DFT results

HfPd3 intermetallic in R-3m, no. 166, (0001) facet, 18.3 Å film
functional: r2SCAN
electronic DOS in a window of about ±0.2 eV centered on the Fermi energy: 0.138 states/eV per atom

Y3Se2 in R-3c, (10-11) surface, 14.2 Å film
functional: HSE06
electronic DOS in a window of about ±0.2 eV centered on the Fermi energy: 0.549 states/eV per atom

MnCu2Ga intermetallic in Fm-3m, no. 225
functional: BEEF-vdW
electronic DOS in a window of about ±0.2 eV centered on the Fermi energy: 0.323 states/eV per atom
mean magnitude of the group velocity on the Fermi surface: 7.559 10⁵ m/s
spin polarisation near the Fermi level: -0.47 %
maximum local spin moment: 3.438 μ_B

Mg8Pt2Bi3 intermetallic in Cmmm, no. 65, (100) facet, 13.4 Å film
functional: PBEsol
electronic DOS in a window of about ±0.2 eV centered on the Fermi energy: 0.305 states/eV per atom

HfGe, (001) film, about 10 Å thick
functional: LDA
electronic DOS in a window of about ±0.2 eV centered on the Fermi energy: 0.345 states/eV per atom

Y2FeNiGe4 in Amm2, (010) surface, 4.1 Å film
functional: r2SCAN
electronic DOS in a window of about ±0.2 eV centered on the Fermi energy: 0.564 states/eV per atom

Sc3Zr intermetallic in P6_3/mmc, no. 194
functional: PBEsol
electronic DOS in a window of about ±0.2 eV centered on the Fermi energy: 1.811 states/eV per atom

TaWMo2 in Imm2
functional: PBEsol
electronic DOS in a window of about ±0.2 eV centered on the Fermi energy: 0.430 states/eV per atom
mean magnitude of the group velocity on the Fermi surface: 7.515 10⁵ m/s
G_H: 123.0 GPa
Hill Young's modulus E_H: 321.1 GPa
Poisson's ratio (Voigt–Reuss–Hill average): 0.305
longitudinal acoustic velocity (polycrystalline average): 5.493 km s⁻¹

cerium nickel germanide (CeNi2Ge2) in I4/mmm, no. 139, (100) facet, 6.1 Å film
functional: PBEsol+SOC
electronic DOS in a window of about ±0.2 eV centered on the Fermi energy: 2.007 states/eV per atom
maximum local spin moment: 0.698 μ_B
magnitude of the largest atomic orbital magnetic moment: 0.733 μ_B

Mg5ZnGa6 intermetallic in Immm, no. 71, (001) facet, 6.3 Å film
functional: HISS
electronic DOS in a window of about ±0.2 eV centered on the Fermi energy: 0.376 states/eV per atom

calcium lanthanum telluride (CaLa4Te5) in I4/mmm, no. 139, (001) facet, 16.0 Å film
functional: PBEsol
electronic DOS in a window of about ±0.2 eV centered on the Fermi energy: 0.506 states/eV per atom

Hf2Au3Cu intermetallic in P4mm, no. 99, (110) facet, 9.8 Å film
functional: r²SCAN+rVV10
remark: doubtful
electronic DOS in a window of about ±0.2 eV centered on the Fermi energy: 0.295 states/eV per atom

Ta3W intermetallic in R-3m, no. 166
functional: r²SCAN+SOC
electronic DOS in a window of about ±0.2 eV centered on the Fermi energy: 1.032 states/eV per atom
mean magnitude of the group velocity on the Fermi surface: 5.623 10⁵ m/s

lanthanum platinum germanide (LaPt2Ge) in Cmcm, no. 63
functional: HLE17
electronic DOS in a window of about ±0.2 eV centered on the Fermi energy: 0.920 states/eV per atom

rocksalt CTa(001) in Fm-3m, no. 225, 8.9 Å film
functional: LDA
electronic DOS in a window of about ±0.2 eV centered on the Fermi energy: 0.309 states/eV per atom

Zr2AuZn intermetallic in P4/mmm, no. 123
functional: r²SCAN+SOC
electronic DOS in a window of about ±0.2 eV centered on the Fermi energy: 0.932 states/eV per atom
mean magnitude of the group velocity on the Fermi surface: 3.597 10⁵ m/s

ScZr3Ru4 intermetallic in R-3m, no. 166
functional: vdW-DF-C09
electronic DOS in a window of about ±0.2 eV centered on the Fermi energy: 0.308 states/eV per atom

Nb2Mo in I4/mmm
functional: r2SCAN
electronic DOS in a window of about ±0.2 eV centered on the Fermi energy: 0.894 states/eV per atom
mean magnitude of the group velocity on the Fermi surface: 5.343 10⁵ m/s

LaAg3Zn2 in P63/mmc, (10-10) surface, 11.8 Å film
functional: r²SCAN+SOC
electronic DOS in a window of about ±0.2 eV centered on the Fermi energy: 0.465 states/eV per atom

MgPd6Ga8 intermetallic, (10-11) film, about 12 Å thick (on the ordered crystal's own axes), with Sn for the outermost Ga
functional: LDA
electronic DOS in a window of about ±0.2 eV centered on the Fermi energy: 0.350 states/eV per atom

Y3PdCu2 intermetallic in P4/mmm, no. 123, (110) facet, 9.7 Å film
functional: WC
electronic DOS in a window of about ±0.2 eV centered on the Fermi energy: 0.858 states/eV per atom

MnNi2Zn intermetallic in Fm-3m, no. 225
functional: LDA
electronic DOS in a window of about ±0.2 eV centered on the Fermi energy: 0.723 states/eV per atom
mean magnitude of the group velocity on the Fermi surface: 3.788 10⁵ m/s
spin polarisation near the Fermi level: -35.74 %
maximum local spin moment: 3.121 μ_B

Ta2WMn in Fm-3m, (110) surface, 8.8 Å film
functional: HISS
electronic DOS in a window of about ±0.2 eV centered on the Fermi energy: 0.538 states/eV per atom
spin polarisation near the Fermi level: -25.04 %
maximum local spin moment: 4.071 μ_B

hafnium zirconium tantalum silicide (HfZrTa2Si2), (100) film, about 8 Å thick, with V for the outermost Ta
functional: HISS
electronic DOS in a window of about ±0.2 eV centered on the Fermi energy: 0.856 states/eV per atom

NbV4Fe5 intermetallic in P4/mmm, no. 123, (110) facet, 5.9 Å film
functional: r2SCAN
remark: doubtful
electronic DOS in a window of about ±0.2 eV centered on the Fermi energy: 0.860 states/eV per atom
spin polarisation near the Fermi level: -16.90 %
maximum local spin moment: 2.727 μ_B

Ru4CuAl5 intermetallic in P4/m, no. 83, (110) facet, 9.3 Å film
functional: r2SCAN
electronic DOS in a window of about ±0.2 eV centered on the Fermi energy: 0.581 states/eV per atom

Ir2CoNi intermetallic, (100) film, about 7 Å thick, with Fe for the outermost Co
functional: PBEsol
remark: doubtful: the run may have ended in a false, metastable or unconverged electronic or spin state
electronic DOS in a window of about ±0.2 eV centered on the Fermi energy: 1.442 states/eV per atom
spin polarisation near the Fermi level: -17.97 %

Au3In2Bi2 intermetallic in C2/m, no. 12, (001) facet, 17.2 Å film
functional: HSE06
electronic DOS in a window of about ±0.2 eV centered on the Fermi energy: 0.300 states/eV per atom

SrAu2Cu in R-3m, (10-10) surface, 5.1 Å film
functional: r²SCAN+SOC
remark: doubtful
electronic DOS in a window of about ±0.2 eV centered on the Fermi energy: 0.380 states/eV per atom

SrMgPt2Si2 in P-3m1, (11-20) surface, 8.5 Å film
functional: r2SCAN
remark: doubtful
electronic DOS in a window of about ±0.2 eV centered on the Fermi energy: 0.219 states/eV per atom

YSc2Te4 in C2/m, (001) surface, 12.8 Å film
functional: r²SCAN+SOC
electronic DOS in a window of about ±0.2 eV centered on the Fermi energy: 0.537 states/eV per atom

tetragonal Si3V5(101), 10.4 Å film
functional: r2SCAN
electronic DOS in a window of about ±0.2 eV centered on the Fermi energy: 0.661 states/eV per atom